- Pt2Se3 [R-3m, #166], (0001) in-plane biaxial strain of -3%, no out-of-plane cell relaxation: GFN1-xTB (tight binding) DOS near E_F (about ±0.2 eV) 0.324 states/eV per atom
- SnTi2S4Te2 [Cm, #8]: DFT-r2SCAN DOS near E_F (about ±0.2 eV) 0.245 states/eV per atom
- Ni2Pt2CoFe [P-6m2, #187], pressure: 4 GPa: DFT-PBEsol DOS near E_F (about ±0.2 eV) 0.839 states/eV per atom, degree of spin polarisation around E_F -64.62 %, largest on-site spin moment 2.850 Bohr magnetons
- Pb2BiTaO6 [P4/mmm], at 8 GPa: MS2 DOS near E_F (about ±0.2 eV) 0.213 states/eV per atom
- PbY3C [Pm-3m, #221], -1.6% biaxial strain parallel to (110): DFT-PBEsol DOS near E_F (about ±0.2 eV) 0.430 states/eV per atom, E(ε) − E(0) 7.226 meV/atom, average in-plane normal stress (+ tensile, − compressive) -3.188 GPa
- Zn2Rh4TiGe [P4/mmm, #123], (001) in-plane biaxial strain of +2%, no out-of-plane cell relaxation: WC DOS near E_F (about ±0.2 eV) 0.352 states/eV per atom
- Ti2CrSiC4 [P3m1, #156], keeping the WTi2SiC4 lattice: DFT-r2SCAN DOS near E_F (about ±0.2 eV) 0.094 states/eV per atom, degree of spin polarisation around E_F 99.92 %, largest on-site spin moment 2.228 Bohr magnetons
- TiSe2 (titanium diselenide) [R-3m, #166]: r2SCAN+D3(BJ) (remark: doubtful: the average over energy may be far from the value at the Fermi level itself, and can even change the other way) DOS near E_F (about ±0.2 eV) 0.214 states/eV per atom
- MoBaSe3 [P6_3/mmc, #194]: DFT-HSE06 (remark: doubtful) DOS near E_F (about ±0.2 eV) 0.299 states/eV per atom
- InCu2Y2 [P4/mbm, #127], uniaxially strained by +2.4% along [110]: SG4 DOS near E_F (about ±0.2 eV) 0.765 states/eV per atom, σ_uniaxial (tensile > 0) 1.925 GPa
- Ba2SrScO6 [Fm-3m], at 6 GPa: DFT-r2SCAN DOS near E_F (about ±0.2 eV) 1.408 states/eV per atom
- Ir3B2 [Imma, #74]: DFT-r2SCAN DOS near E_F (about ±0.2 eV) 0.336 states/eV per atom
- Pt3FeB4 [Pmm2, #25], keeping the FeNi3B4 lattice: DFT-PBEsol DOS near E_F (about ±0.2 eV) 0.323 states/eV per atom
- Tl2WOF5 [I4mm, #107]: DFT-PBEsol (remark: doubtful: the average over energy may be far from the value at the Fermi level itself, and can even change the other way) DOS near E_F (about ±0.2 eV) 0.608 states/eV per atom
- Al2Mo3 [P4/mbm, #127]: DFT-r2SCAN DOS near E_F (about ±0.2 eV) 0.746 states/eV per atom
- δ-Al3Pd2 [P-3m1, #164]: rSCAN DOS near E_F (about ±0.2 eV) 0.215 states/eV per atom
- Mn2CoFe [Pmmm, #47], keeping the FeCoPt2 lattice: DFT-PBEsol DOS near E_F (about ±0.2 eV) 2.033 states/eV per atom, average band velocity magnitude at E_F 1.819 10⁵ m/s
- Co4Ni3Ag [P-4m2]: DFT-r2SCAN DOS near E_F (about ±0.2 eV) 0.936 states/eV per atom, degree of spin polarisation around E_F -72.92 %, largest on-site spin moment 1.956 Bohr magnetons
- SnAgMn2S4 [I-4, #82]: DFT-r2SCAN (remark: doubtful) DOS near E_F (about ±0.2 eV) 0.591 states/eV per atom
- AlCuNiTi [P-3m1, #164], keeping the HfNiCuAl lattice: TM DOS near E_F (about ±0.2 eV) 0.560 states/eV per atom
- MnPt4Ni5 [P4/m]: PBEsol+SOC (remark: doubtful) DOS near E_F (about ±0.2 eV) 1.458 states/eV per atom, largest on-site spin moment 3.272 Bohr magnetons, largest magnitude of the atomic orbital moment μ_L 0.078 Bohr magnetons
- AuNi6Ir [P4/mmm, #123]: DFT-PBEsol DOS near E_F (about ±0.2 eV) 1.663 states/eV per atom, degree of spin polarisation around E_F -26.00 %, largest on-site spin moment 0.543 Bohr magnetons
- Ga4AlAsBi4 [Imm2]: DFT-PBEsol DOS near E_F (about ±0.2 eV) 0.089 states/eV per atom
- LiGe2 [R-3m], +3% uniaxial strain along [0001]: rSCAN DOS near E_F (about ±0.2 eV) 0.336 states/eV per atom, average band velocity magnitude at E_F 6.943 10⁵ m/s
- RuMo [Pm-3m, #221]: SCAN DOS near E_F (about ±0.2 eV) 1.341 states/eV per atom, average band velocity magnitude at E_F 4.605 10⁵ m/s, degree of spin polarisation around E_F 24.29 %, largest on-site spin moment 0.484 Bohr magnetons
- OsCdH6 [R-3, #148]: DFT-PBEsol (remark: doubtful: the cells may be in different spin or electronic states, so their differences needn't come from the stated change) DOS near E_F (about ±0.2 eV) 0.439 states/eV per atom
- Sn2ZrTe6 [P-3m1, #164]: r2SCAN+rVV10 DOS near E_F (about ±0.2 eV) 0.279 states/eV per atom
- Pt2CoW [P4/mmm, #123]: DFT-PBEsol (remark: not the ground state) DOS near E_F (about ±0.2 eV) 1.365 states/eV per atom, average band velocity magnitude at E_F 2.490 10⁵ m/s, degree of spin polarisation around E_F 19.49 %, largest on-site spin moment 0.358 Bohr magnetons, MAE (positive for easy axis) 0.208 meV/atom, MAE density (easy axis if positive) 2.403 MJ/m³
- NbYCN [P-6m2, #187]: vdW-DF3-opt2 DOS near E_F (about ±0.2 eV) 0.427 states/eV per atom
- WHfCN [P3m1, #156]: OFR2 DOS near E_F (about ±0.2 eV) 0.325 states/eV per atom
- Au6NiPd [I4/mmm, #139]: AM05 DOS near E_F (about ±0.2 eV) 0.509 states/eV per atom
- Nb6Al2C [I4/mmm]: DFT-PBEsol DOS near E_F (about ±0.2 eV) 0.729 states/eV per atom